fcc Ir (Fm-3m), neutral O interstitial, 27-atom cell, from the pure elements / LDA (remark: doubtful: it includes the strain energy of another functional's geometry) / E<sub>f</sub>: 2.49 eV
ZnPtSc<sub>2</sub> (Fm-3m, #225) / LDA / D(E) averaged from about 0.2 eV below to about 0.2 eV above E<sub>F</sub>: 0.571 states/eV per atom / average v<sub>F</sub>: 4.283 10⁵ m/s